{"formula": "CuPt-ordered In0.5Ga0.5Sb", "case": "(11-20) surface plane, 6.7 Å film", "xc": "MACE-MPA-0 (machine-learned potential)", "γ_surf [J/m2]": 0.39}
{"formula": "HfZrTiN3", "sg": "Imm2, #44", "xc": "DFT-LDA", "D(E) averaged from about 0.2 eV below to about 0.2 eV above EF [states/eV per atom]": 0.386}
{"formula": "Hf2ZrTi2N5", "sg": "C2/m, #12", "case": "Mo_Ti defect, 1 in 6", "xc": "DFT (PBE)", "remark": "doubtful: it includes the strain energy of another functional's geometry", "ΔE_sub [eV]": 2.74}
{"formula": "ordered Cd0.5Hg0.5S", "sg": "R3m, #160", "case": "(11-20) surface plane, 8.4 Å film", "xc": "DFT (PBE)", "valence band maximum below the vacuum level [eV]": 5.83}